Calculated properties

BiSbTe3 (P2/m), Mn on Sb's site, an ordered alloy; hybrid DFT (HSE06) (remark: this charge state isn't settled); nearest-neighbour Mn–Te distance, charge state -1: 2.92 Å; off-center displacement of Mn (charge state -1): 0.09 Å